DFT results

Crystal; Case; Method; Remark; ⁶⁷Zn NQCC (C_Q) [MHz]
amorphous InGaZnO4 (a-InGaZnO4); Zn atom (bonded to 4 O at 1.92 to 2.01 Å), quenched structure 4, no defects; LAK on r2SCAN geometries; "such values missed their lab check; a learned potential made the glass; the sign means little, as η is near 1"; -18.7